First-principles data

With r²SCAN, we obtain for interstitial C near SiO<sub>2</sub> on the (0001) and (000-1) faces of 4H-SiC (3.3 Å into the amorphous SiO2 from interface 1, the Si face, (0001), of 4H-SiC against SiO2, bonded to 1 O + 1 Si at charge +2, bonded to 1 O + 2 Si at charge -2) (remark: one site in one model; a lower electronic state wasn't relaxed; includes a wider rearrangement of the stack; the same calculation in HSE06 missed its lab check) an effective correlation energy U (charge -1) of 1.27 eV.
With r2SCAN ΔSCF on r2SCAN+rVV10 geometries, we obtain for a surface W atom (bonded to 10 W, and to C and Ru of the adsorbate; 0.1 Å above the adsorbate-free surface's top heavy atom) beside reacted tricarbonyl(1,3-cyclohexadiene)ruthenium (split into C8H8O2Ru (on W) and CO (on W)) on clean (110) surface of tungsten (0.88 nm⁻² coverage) (remark: its lab check passed, but had no case like this; other products may be lower) a core-level W 4f7/2 binding energy (from the Fermi level, calibrated to one measured line) of 31.39 eV, a core-level W 4f7/2 binding-energy shift (relative to the substrate's own line) of 0.00 eV, an initial-state part of the W 4f7/2 shift (relative to the substrate's own line) of 0.01 eV and a final-state (screening) part of the W 4f7/2 shift (relative to the substrate's own line) of -0.01 eV.
Calculations on the reaction N-H* + MoO2(acac)2 → N-MoO2(acac)* + Hacac (MoO2(acac)2 = bis(acetylacetonato)dioxomolybdenum) at a full inhibitor layer of acetic acid (bound by AcOH + NH2* → C2H3O2* + NH3; 4.3 per nm²) on amorphous Si<sub>3</sub>N<sub>4</sub> with 4.3×10¹⁴ cm⁻² NH<sub>2</sub> and 4.3×10¹⁴ cm⁻² NH (in-plane cell area 1.16 nm²) with optB88-vdW//r2SCAN+rVV10 (remark: not checked against measurements; its edge-sharing tetrahedra may be unusually reactive; one patch of a glass that a learned potential made; the slab has a lower form) yield a reaction energy (from the separated reactants to the adsorbed products) of -0.22 eV and a reaction energy (from the separated reactants to the separated products) of -0.10 eV.
With rev-vdW-DF2//r2SCAN+rVV10, we obtain for atomic N adsorbed on fluorinated monoclinic HfO2(001), with 7.6 bridging F per nm² (adsorbate density 0.95 nm^-2) (remark: not checked against measurements; one of several forms of this termination; the surface is metastable, as it has a lower form; a bond of the surface opens) an adsorption energy (negative if bound) of -1.91 eV and an adsorption energy (against half a free N2 molecule) of 3.24 eV.